Computed values

When ordered Cd$_{0.25}$Hg$_{0.25}$Zn$_{0.5}$Te [I$\bar{4}$, #82] is calculated with r2SCAN+D3(BJ), the mean electron effective mass is 0.08 electron masses.

We ran PBEsol on ordered Cs$_{0.5}$K$_{0.5}$SbS$_{0.5}$TeSe$_{0.5}$ [P1, #1] and found that its mean electron effective mass is 0.66 electron masses.

When Al2AsSb [R3m] is calculated with r2SCAN+D3(BJ), the mean electron effective mass is 0.13 electron masses.

We ran r2SCAN on In$_3$BP$_4$ [Amm2, #38] and found that its mean electron effective mass is 0.11 electron masses.

When ordered KMg$_{0.5}$Zn$_{0.5}$F$_3$ [Fm$\bar{3}$m, #225] is calculated with WC, the mean electron effective mass is 0.52 electron masses.

We ran LDA on InGa$_2$Al$_3$P$_6$ (indium gallium aluminum phosphide) [P3m1, #156] (remark: doubtful) and found that its mean electron effective mass is 0.19 electron masses.

We ran r2SCAN+rVV10 on ordered Mg$_{0.75}$Zn$_{0.25}$Se$_{0.5}$Te$_{0.5}$ [Amm2, #38] and found that its mean electron effective mass is 0.19 electron masses.

We ran MS1 on CsAg2F3 [Immm] and found that its mean electron effective mass is 0.47 electron masses.

When BaIn$_2$PbCl$_6$ (barium indium lead chloride) [R3, #146] is calculated with PBEsol, the mean electron effective mass is 1.21 electron masses.

We ran SCAN+rVV10 on FrCs$_3$At$_4$ [Im$\bar{3}$m, #229] and found that its mean electron effective mass is 0.23 electron masses.

When Ca$_3$SbBrCl$_2$ [P4/mmm, #123] is calculated with PBEsol, the mean electron effective mass is 0.37 electron masses.

We ran PBEsol on KBiF4 [P4/mmm] and found that its mean electron effective mass is 0.52 electron masses.

When ordered Mg$_{0.25}$Cd$_{0.25}$Zn$_{0.5}$O [I$\bar{4}$m2, #119] is calculated with LDA, the mean electron effective mass is 0.21 electron masses.

When ordered Ba$_2$SnSe$_{0.5}$S$_{3.5}$ [P1, #1] is calculated with r2SCAN, the mean electron effective mass is 0.53 electron masses.

When Na$_2$SrSiO$_4$ [I$\bar{4}$2m, #121] is calculated with HSE06, the mean electron effective mass is 0.43 electron masses.

When ordered SrSe$_{0.25}$Te$_{0.75}$ [Cmmm, #65] is calculated with TASK (remark: doubtful), the mean electron effective mass is 0.37 electron masses.

When H$_2$AlCoO$_4$ [Cm, #8] is calculated with r2SCAN+rVV10 (remark: doubtful), the mean electron effective mass is 0.83 electron masses.

We ran PBEsol on YSc6InN8 [Cmmm] and found that its mean electron effective mass is 0.24 electron masses.

We ran GLLB-SC on CaTl$_2$SiSe$_4$ [I$\bar{4}$2m, #121] and found that its mean electron effective mass is 0.52 electron masses.

When GaPOSeS$_2$ [P1, #1] is calculated with TASK, the mean electron effective mass is 0.90 electron masses.

We ran HSE06 on ordered FrCl$_{0.25}$Br$_{0.75}$ [Pm$\bar{3}$m, #221] and found that its mean electron effective mass is 0.35 electron masses.

When Li$_2$YRhO$_4$ (lithium yttrium rhodium oxide) [P2/m, #10] is calculated with optB88-vdW (remark: doubtful), the mean electron effective mass is 1.41 electron masses.

When KNaLiSb (potassium sodium lithium antimonide) [R3m, #160] is calculated with r2SCAN, the mean electron effective mass is 0.17 electron masses.

When Sr$_3$CaS$_3$O [P4/mmm, #123] is calculated with SG4, the mean electron effective mass is 0.41 electron masses.